Calculated properties

compound  space group  theory  modulus of elasticity in tension [GPa]
ZnHf5B8  R-3m, #166  DFT-r2SCAN  391